r2SCAN meta-GGA run on Sr2ScOsO6 [P21/m] finished: net magnetization = 0.00 μB/atom
r2SCAN+rVV10 run on LaRhO3 [Pnma] finished: net magnetization = 0.00 μB/atom
DFT (PBEsol) run on S2SnTl [P-3m1] finished: net magnetization = 0.00 μB/atom
r2SCAN meta-GGA run on Bi2F2O9Rb2Se3 [Cm] finished: net magnetization = 0.00 μB/atom
r2SCAN meta-GGA run on BiFrO6RaTh [P42/mmc] finished: net magnetization = 0.00 μB/atom
r2SCAN+rVV10 run on Be2CdMgTe4 [I-42m] finished: net magnetization = 0.00 μB/atom
r2SCANh run on BBe2Cu [Fm-3m] finished: net magnetization = 0.00 μB/atom
r2SCAN meta-GGA run on Gd4O5Se [P-3m1] finished: net magnetization = 0.00 μB/atom
r2SCAN+rVV10 run on STl [P63/mmc] finished: net magnetization = 0.00 μB/atom
r2SCAN+U run on F4MoTl [I41md] finished: net magnetization = 0.00 μB/atom
r2SCAN meta-GGA run on Cd2InNi3 [P6/mmm] finished: net magnetization = 0.00 μB/atom
r2SCAN meta-GGA run on AlLiSi2Sr2 [Pnma] finished: net magnetization = 0.00 μB/atom
r2SCAN+D4 run on BrF4P [Cmcm] finished: net magnetization = 0.00 μB/atom
r2SCAN+rVV10 run on (H3O)I·H2O [Pmc21] finished: net magnetization = 0.00 μB/atom
r2SCAN+rVV10 run on AgAuF6 [I41/acd] finished: net magnetization = 0.00 μB/atom
r2SCAN+rVV10 run on H3O7PU [P21/c] finished: net magnetization = 0.00 μB/atom
r2SCAN meta-GGA run on MnSe2Tl [C2/m] finished: net magnetization = 0.00 μB/atom
r2SCAN meta-GGA run on CoGaSc [Pnma] finished: net magnetization = 0.00 μB/atom
DFT (PBE) run on B6U [Pm-3m] finished: net magnetization = 0.00 μB/atom
DFT (PBE) run on K2Na2Au3 [P6/mmm] finished: net magnetization = 0.00 μB/atom
HSE06 hybrid DFT run on Ba2O4Th [I4/mmm] finished: net magnetization = 0.00 μB/atom
DFT (PBE) run on MgMo2O7 [P42/m] finished: net magnetization = 0.00 μB/atom
r2SCAN+D3 run on Cu2Se3Si [Cc] finished: net magnetization = 0.00 μB/atom
r2SCAN meta-GGA run on Y3Cu2Al7 [R-3m] finished: net magnetization = 0.00 μB/atom